Computed values

Task: estimate the LDA result for the (11-20) face of ordered GaP0.6As0.4 (R3m) (thickness t = 3.9 Å).
Answer: electron affinity 3.89 eV

Task: estimate the PBE+D3(BJ) result for Ge substituting for In (site 1 of 2) in γ-InSe (R3m) (1 in 14).
Answer: substitution energy 1.33 eV

Q: What does PBEsol give for neutral cadmium on the titanium site (CdTi) (site 1 of 2) in ordered Mg0.5Cd0.5TiO3 (R3) (cell size N_atoms = 40)?
A: The net spin moment of the cell is 1.999 μB and the largest spin moment on one atom is 0.268 μB.

Q: What does r2SCAN give for a (001)-oriented film of VW2 (thickness ≈ 13 Å, indexed as {110} in the underlying cubic cell)?
A: The work function is 4.84 eV.

Task: estimate the MACE-MPA-0 (machine-learned potential) result for ordered Si0.5Ge0.5CO4 (P1).
Answer: shear modulus (Hill average) 30.74 GPa, Young's modulus (Hill average) 78.39 GPa and highest zone-centre vibration of the computed cell 1090 cm⁻¹

Task: estimate the r2SCAN+rVV10 result for the (110) face of NiRu (P4/mmm) (thickness t = 9.0 Å).
Answer: density of states within about 0.2 eV of the Fermi level 1.427 states/eV per atom

Task: estimate the PBEsol result for TiH (Fm-3m).
Answer: density of states within about 0.4 eV of the Fermi level 0.862 states/eV per atom

Q: What does HSEsol give for the (010) face of bismuth antimonide (BiSb) (P2_1/m) (thickness t = 11.2 Å)?
A: The electron affinity is 4.35 eV.